First-principles data

Task: estimate the DFT-HSE06 result for the (0001) surface of Ni2Sn3 (R-3c) (10.9 Å film).
Answer: density of electronic states g(E) within roughly 0.2 eV on either side of the Fermi level 0.457 states/eV per atom

Q: What does DFT-r2SCAN give for a Re dopant on an Ag site in PtAg3 (Pm-3m) (substituted fraction x = 1/24)?
A: The substitutional energy is 2.1 eV.

Task: estimate the HISS result for Lu5Ga3O (Fmmm).
Answer: density of electronic states g(E) within roughly 0.4 eV on either side of the Fermi level 0.169 states/eV per atom

Task: estimate the DFT-HSE06 result for Cd2ZnSeTe2 (Cmc21).
Answer: calculated minimum vertical band gap 1.667 eV

Task: estimate the DFT-PBEsol result for S substituting for Se (next to 5 Ag and 1 Te) in Ag4TeSe5 (I4/m) (1 in 15).
Answer: substitutional energy 0.1 eV

Task: estimate the MACE-MPA-0 (machine-learned potential) result for a Zr dopant on a Hf site in HfAg3S4 (P-43m) (substituted fraction x = 1/4).
Answer: substitutional energy 0.0 eV

Task: estimate the DFT (LDA) result for a (010) film of Co2Pt2NiAl (~7 Å thick, indexed on the ordered crystal's axes).
Answer: density of electronic states g(E) within roughly 0.2 eV on either side of the Fermi level 1.260 states/eV per atom, spin polarisation near the Fermi level -57.74 % and maximum site-projected spin moment 1.606 μ_B

Task: estimate the DFT-HSE06 result for the (110) facet of InCu3O2 (Cmce) (film thickness 11.4 Å).
Answer: calculated band gap 0.9 eV

Task: estimate the DFT-r2SCAN result for Ga substituting for Al (site 2 of 2) in BaAl4O7 (Pmn21) (12.5% Ga).
Answer: threshold energy for strong absorption (10 per micrometer) 6.260 eV, R at 589 nm 6.710 %, real refractive index (589 nm) 1.699, optical extinction coefficient at a wavelength of 589 nm 0.000, real refractive index (193 nm) 2.062 and optical extinction coefficient at a wavelength of 193 nm 0.192

Q: What does AK13 give for a neutral F vacancy (11-fold site) in CaF2 (P-62m) (supercell of 54 atoms)?
A: The net spin magnetization integrated over the cell is 0.999 μ_B and the maximum site-projected spin moment is 0.033 μ_B.

Q: What does r²SCAN+SOC give for the (110) facet of LaY5Al4 (P4/mmm) (film thickness 10.0 Å) (remark: doubtful: it includes the strain energy of another functional's geometry)?
A: The specific surface energy is 1.1 J m⁻².

Q: What does r²SCAN+D3(BJ) give for Sn2Ge2SSe7 (P1)?
A: The calculated maximum gap around the Fermi energy is 0.351 eV and the calculated occupied-unoccupied gap is 0.351 eV.

Task: estimate the DFT-PBEsol result for the (110) surface of Pd4Te (P-421c) (11.4 Å film).
Answer: work function φ 4.6 eV

Task: estimate the DFT-r2SCAN result for a (0001) film of Pt3Zn2 (parent-cubic {111} orientation, thickness of about 11 Å, with replacement of the outermost platinum by iridium).
Answer: density of electronic states g(E) within roughly 0.2 eV on either side of the Fermi level 0.772 states/eV per atom

Q: What does WC give for the (100) facet of Cs4TeHI (I4mm) (film thickness 8.5 Å)?
A: The E_vac − E_CBM is 1.0 eV.

Q: What does DFT-HSE06 give for a neutral Sn vacancy in SnGe3Si2N8 (R-3m) (supercell of 56 atoms)?
A: The calculated maximum gap around the Fermi energy is 0.728 eV, the calculated occupied-unoccupied gap is 0.000 eV, the net spin magnetization integrated over the cell is 4 μ_B and the maximum site-projected spin moment is 0.453 μ_B.